When an F atom (bonded to Si of the surface) of reacted F2 (split into F (on Si) and FHO (with OH from the slab, with no bond to the surface)) on α-cristobalite SiO₂ (101) with silanol number α_OH = 4.9 nm⁻² (single silanols) (adsorbed at an areal density of 0.61/nm²) is calculated with r2SCAN ΔSCF on r2SCAN+rVV10 geometries (remark: its lab check passed, but had no case like this; other products may be lower), the core-level F 1s binding energy (from the vacuum level of the adsorbate-free surface, calibrated to one measured line) is 692.44 eV.

We ran DD-RSH-CAM on the Si interstitial in cubic yttrium oxide (space group Ia-3) (remark: a lower state may be missing; the host's gap may be too wide; this method missed its lab check) and found that its transition level above valence band (+2/0) is 5.29 eV, its transition level below conduction band (+2/0) is 1.79 eV, its transition level above valence band (0/-2) is 6.00 eV and its transition level below conduction band (0/-2) is 1.08 eV.

When an O atom (in C2F3O2; bonded to C, and to Hf of the surface; one of 2 alike) of reacted CF3COOH (split into C2F3O2 (on Hf) and H (on O)) on amorphous HfO2 with 6.7 OH per nm² (coverage 0.84 per nm²) is calculated with PBEsol ΔSCF on r2SCAN+rVV10 geometries (remark: its lab check passed, but had no case like this; one small patch, and a learned potential made the glass; other products may be lower), the core-level O 1s binding energy (from the vacuum level of the adsorbate-free surface, calibrated to one measured line) is 536.83 eV and the core-level O 1s binding-energy shift (relative to the substrate's own line) is 2.32 eV.

When the Ta interstitial in 1T-hafnium disulfide (space group P-3m1) is calculated with HSE06 hybrid DFT (remark: a lower state may be missing; a less sure level; unreliable, as a larger cell changes the relaxation energy greatly; this method missed its lab check on levels), the relaxation energy (hole capture at charge +2) is 0.34 eV.

We ran PBE0-D3(BJ) on the gas-phase reaction PdMe2(PMe3)2 → PdMe(PMe3)2 + Me (remark: not checked against measurements) and found that its bond dissociation enthalpy at 298 K is 224.9 kJ/mol and its reaction entropy at 298 K and 1 bar is 187 J/(mol K).

When the process e⁻ + As(OH)₂ → As(OH)⁻ + OH (DEA, gas phase) is calculated with CCSD(T)//ωB97X-D3(BJ) (remark: not checked against measurements), the thermochemical threshold energy at 0 K is 2.73 eV.

When random substitution of rhodium by silicon in rhodium silicide (space group Pnma) (Rh-site fraction 12%, overall site fraction 6.0/100) is calculated with r2SCAN on PBEsol geometries (remark: a cell changed shape, which a film might not allow), the density of states at the Fermi level is 0.23 states/(eV atom).

We ran a mean-field microkinetic model on RPBE//rev-vdW-DF2 (worse than guessing on published processes) on thermal ALD of TiSi2 on Si-terminated C54-TiSi2(111) from Ti(N(CH3)2)2Cl2, then SiCl4, then H2 (doses: 10 Pa for 2 s then 100 Pa for 10 s then 100 Pa for 10 s, with 5 s purges) (remark: this model missed its lab check; growth from the precursor alone may be false; the model has no sink for the precursor's carbon, so any that stays limits growth; saturation is unsure, as dense layers rebuild the surface; no growth of TiSi2; that may be false, as this functional puts deposition too far uphill) and found that its net Si growth per cycle (400 °C) is 0.00 atoms/nm² and its net Ti growth per cycle (400 °C) is 0.00 atoms/nm².

We ran PBEsol + Boltzmann transport with a constant mean free path on ε-hafnium dihydride (geometry optimized at the r²SCAN level) (remark: not checked against measurements) and found that its transverse orbital magnetoresistance Δρ/ρ (averaged over three axes, with field times mean free path at 100 T nm) is 1.5 %, its transverse orbital magnetoresistance Δρ/ρ (averaged over three axes, with field times mean free path at 1000 T nm) is 69 %, its longitudinal orbital magnetoresistance Δρ/ρ (averaged over three axes, with field times mean free path at 100 T nm) is 0.81 % and its longitudinal orbital magnetoresistance Δρ/ρ (averaged over three axes, with field times mean free path at 1000 T nm) is 23 %.

When a stack of α-In2Se3-type Ga2Se3 (fourfold side down), α-In2Se3-type Ga2Se3 (fourfold side up) and α-In2Se3-type Ga2Se3 (fourfold side up) (bottom to top) in AbBcA BaCcB CbAaC stacking (sites labeled bottom to top, uppercase for anions and lowercase for cations) is calculated with optB86b-vdW (remark: not checked against measurements), the lattice constant (fixed at the lone layer's) is 3.800 Å.

We ran CCSD(T)//ωB97X-D3(BJ) on the gas-phase DI channel e⁻ + AlCl(OH)₂ → 2e⁻ + Al(OH)₂⁺ + Cl (remark: not checked against measurements; a structure keeps a stray imaginary mode) and found that its thermochemical threshold energy at 0 K is 12.36 eV.

When an O atom (bonded to 1 In and 2 Ga; 3.44 Å from the defect) at an O vacancy holding one H (charge +1; as H on metal; the missing O was bonded to 1 Ga and 2 Zn; nearest metals Ga at 1.7 Å, Zn at 2.0 Å, Ga at 3.0 Å, Zn at 3.1 Å and Ga at 3.7 Å) in low-density non-crystalline InGaZnO₄ (mass density 5.53 g/cm³) is calculated with LAK on r2SCAN geometries (remark: such values missed their lab check; a learned potential made the glass), the quadrupole coupling C_Q of ¹⁷O is 5.11 MHz.

When dinickel germanide (space group P6₃/mmc) (geometry optimized at the r²SCAN level) is calculated with HSE06 hybrid DFT (remark: the lattice has imaginary phonons at 295 K in one or more functionals), the ballistic conductance per area (across the (0001) plane) is 0.825 ×10¹⁵ S/m², the ballistic conductance per area (across the (10-10) plane) is 0.935 ×10¹⁵ S/m², the ballistic conductance per area (across the (11-20) plane) is 0.911 ×10¹⁵ S/m² and the ballistic conductance per area (across the (10-11) plane) is 0.903 ×10¹⁵ S/m².

When an adlayer of CuCp on Al-terminated θ-CuAl2(001) (slab cell with a surface area of 1.83 nm²) is calculated with optB88-vdW//rev-vdW-DF2 (remark: not checked against measurements; lies above a mixture of thinner and denser layers in rev-vdW-DF2), the mean formation energy per adsorbate (1.1 per nm², against Cu(s), CH4(g) and H2(g)) is 5.25 eV and the mean formation energy per adsorbate (2.2 per nm², against Cu(s), CH4(g) and H2(g)) is 5.26 eV.

We ran RPBE ΔSCF on r2SCAN+rVV10 geometries on a C atom (in C3H9Si; bonded to 3 H and Si, and to W of the surface; one of 2 alike) of the adsorbed product of the step SiMe3(NMe2) → SiMe3* + NMe2* on bare (110)-oriented tungsten surface (adsorbed at an areal density of 0.88/nm²) (remark: not checked against measurements; the product may have lower forms) and found that its core-level C 1s binding-energy shift (relative to C bonded to 3 H and Si in gaseous SiMe3(NMe2), after adding the adsorbate-free surface's work function) is -1.00 eV.

When Fe on the Si site in 4H-silicon carbide (space group P6₃mc) (4H polytype, charge -2, spin 2, on the hexagonal site of Si, about Cs symmetry, nucleus: Si with 4 C at 1.82 to 1.91 Å, 3.07 Å from the atom with the most spin, mean of 2 alike, the higher in isotropic coupling's size of 2 such) is calculated with r2SCAN on HSE06 geometries (remark: sensitive to the k-mesh), the net spin on the atom (in its Voronoi cell) is 0.013 electrons.

When an ordered monolayer of the thiol C12H10S (R-SH → RS* + ½ H2, R = biphenyl-4-yl) on bare (111)-oriented silver surface is calculated with r2SCAN+rVV10 on rev-vdW-DF2 geometries (remark: this kind of calculation missed its lab check; without the metal adatoms that real thiolates bind), the packing density with the lowest energy per molecule (out of 3.47, 3.97 and 4.63) is 3.47 molecules/nm².

We ran CCSD(T)//ωB97X-D3(BJ) on the dissociation of BHFCl into BHCl and F in the gas phase (remark: not checked against measurements) and found that its bond dissociation energy at 0 K is 7.21 eV.

When wurtzite-type Al₀.₇₅Sc₀.₂₅N with magnesium substituted on 2.08% and zirconium on 2.08% of the cation sites (zero stress, one Al₃₄Sc₁₂ZrMgN₄₈ special quasirandom structure (SQS)) is calculated with r2SCAN+rVV10, the effective coordination number of Al is 4.0, the mean bond length of Al is 1.902 Å, the effective coordination number of Sc is 4.0, the mean bond length of Sc is 2.076 Å, the effective coordination number of Mg is 4.0 and the mean bond length of Mg is 2.052 Å.

When the dissociation of gaseous W(CO)₂(NH₃) into W(CO)(NH₃) and CO is calculated with ωB97M-V//ωB97X-D3(BJ) (remark: not checked against measurements), the bond dissociation energy at 0 K is 1.86 eV.

When substitutional N at the O site in a-InGaZnO with In:Ga:Zn = 2:2:1 (charge +1, as N bonded to an O, with O bonded to In at 2.17 Å, and N bonded to Ga at 1.92 Å, In at 2.17 Å, In at 2.22 Å) is calculated with r2SCAN meta-GGA (remark: a learned potential made the glass), the O-N bond length is 1.496 Å, the highest harmonic wavenumber of the defect's atoms, with the host held is 787 cm-1, the Bader charge of that O is -0.83 e and the Bader charge of that N is -0.90 e.

When gaseous Ru(dmae)2 (dmae: 2-dimethylaminoethoxo) is calculated with ωB97M-V//PBE0-D3(BJ) (remark: a ground state's spin is unsure), the energy of the broken-symmetry singlet relative to the triplet is 8.8 kJ/mol.

We ran rev-vdW-DF2 on the reaction Ti(NH)F4* → Ti(NH)F3* + F* on N/Ti-terminated TiN(100) and found that its Ti-F distance in the transition state (breaking bond) is 3.63 Å, its magnitude of the transition state's imaginary frequency (rigid slab) is 119 cm-1, its net Bader charge on the adsorbate in the transition state is -1.59 e and its zero-point correction to the forward barrier is -0.01 eV.

When the dissociation of gaseous Ni(C₂H₄)(CO) into Ni(C₂H₄) and CO is calculated with B2GP-PLYP-D3(BJ)//ωB97X-D3(BJ) (remark: not checked against measurements), the bond dissociation energy at 0 K is 2.63 eV.